Simulation summary

Compound	Symmetry	System	Functional	Remark	Surface energy [J m⁻²]
ZrNi2Sn	P63/mmc	(10-10) surface, 11.0 Å film	HISS	doubtful: it includes the strain energy of another functional's geometry	2.3
BaCuBSe3	C2/m	(001) surface, 14.1 Å film	DFT-HSE06	-	0.1
tetragonal Mn5Nb4V(110) surface	P4/mmm	8.5 Å thick film	DFT-r2SCAN	doubtful	2.2
trigonal Co2Cu3Ni(11-20) surface	P3m1	4.9 Å thick film	SevenNet-0 (machine-learned potential)	-	1.9